CeLuSb2 in R-3m was studied in r2SCAN (remark: the magnetic order is undecided), where its net magnetic moment equals 0.00 μB/atom. Within r2SCAN, Y$_7$Ir$_6$ in R$\bar{3}$m, no. 166 is found to have a net magnetic moment of 0.00 μB/atom. Within r2SCAN, BaZn(CN$_2$)$_2$ in I$\bar{4}$2d, no. 122 is found to have a net magnetic moment of 0.00 μB/atom. CuCd$_3$InS$_5$ in C2, no. 5 was studied in r2SCAN, where its net magnetic moment equals 0.00 μB/atom. Within r2SCAN, Co$_2$VSi in Fm$\bar{3}$m, no. 225 is found to have a net magnetic moment of 0.75 μB/atom. Sr2NiBON in P4/nmm was studied in r2SCAN+rVV10, where its net magnetic moment equals 0.00 μB/atom. Mn2SbTe in P-6m2 was studied in r2SCAN (remark: the magnetic order is undecided), where its net magnetic moment equals 0.00 μB/atom. Within r2SCAN, YScN$_2$ in Pna2$_1$, no. 33 is found to have a net magnetic moment of 0.00 μB/atom. Mg$_2$Al$_2$Te$_2$S$_3$ in P$\bar{3}$m1, no. 164 was studied in r2SCAN+rVV10, where its net magnetic moment equals 0.00 μB/atom. Sr$_3$Pr$_4$O$_9$ in C2/m, no. 12 was studied in r2SCAN (remark: 4f moments left out), where its net magnetic moment equals 0.00 μB/atom. PbO in P4$_2$/mcm, no. 132 was studied in r2SCAN+rVV10, where its net magnetic moment equals 0.00 μB/atom. Within r2SCAN, MgS in Cm, no. 8 is found to have a net magnetic moment of 0.00 μB/atom. K$_3$IrO$_5$ in C2/m, no. 12 was studied in r2SCAN, where its net magnetic moment equals 0.00 μB/atom. Within r2SCAN+rVV10, Mg$_3$Hg$_4$Te$_3$ in P$\bar{4}$3n, no. 218 is found to have a net magnetic moment of 0.00 μB/atom. Within r2SCAN+rVV10, Ac$_6$WO$_{12}$ in R$\bar{3}$, no. 148 is found to have a net magnetic moment of 0.00 μB/atom. Within r2SCAN+rVV10, BiAl(BO3)2 in C2 is found to have a net magnetic moment of 0.00 μB/atom. Within r2SCAN, Ba2Zr2Al7Bi in P-3m1 is found to have a net magnetic moment of 0.00 μB/atom. Nb$_2$S$_3$ in P$\bar{3}$1m, no. 162 was studied in r2SCAN, where its net magnetic moment equals 0.00 μB/atom. Ba3LaAl8 in Pmma was studied in r2SCAN (remark: the magnetic order is undecided), where its net magnetic moment equals 0.07 μB/atom. Zr7C6 in R-3 was studied in PBEsol, where its net magnetic moment equals 0.00 μB/atom. Within r2SCAN+rVV10, BaSc$_4$Os$_2$Sn in Cmcm, no. 63 is found to have a net magnetic moment of 0.00 μB/atom. CoAlO$_3$ in Pna2$_1$, no. 33 was studied in r2SCAN, where its net magnetic moment equals 0.00 μB/atom. Pd$_5$Be$_4$P in Cmmm, no. 65 was studied in r2SCAN, where its net magnetic moment equals 0.00 μB/atom. Within HSE06+D3, Pb$_3$CdI$_8$ in P6$_3$mc, no. 186 is found to have a net magnetic moment of 0.00 μB/atom. Within r2SCAN, La$_4$Cu$_2$Te$_3$ in C2/m, no. 12 is found to have a net magnetic moment of 0.00 μB/atom. CsMg4P3 in P4/mmm was studied in r2SCAN, where its net magnetic moment equals 0.00 μB/atom. NaLu2Se3 in P63/mmc was studied in r2SCAN, where its net magnetic moment equals 0.00 μB/atom. Within r2SCAN+rVV10, Ti$_4$Au$_3$TlC$_2$ in P$\bar{6}$m2, no. 187 is found to have a net magnetic moment of 0.00 μB/atom. Within HSEsol, Li$_7$MgCd$_4$AlGe$_3$O$_{16}$ in P1, no. 1 is found to have a net magnetic moment of 0.00 μB/atom. Within r2SCAN, ThRuTe in F$\bar{4}$3m, no. 216 is found to have a net magnetic moment of 0.00 μB/atom. ZrTe in P-6m2 was studied in r2SCAN+rVV10, where its net magnetic moment equals 0.00 μB/atom. Y$_2$Bi$_4$O$_8$Te in I4/mmm, no. 139 was studied in r2SCAN+rVV10, where its net magnetic moment equals 0.00 μB/atom.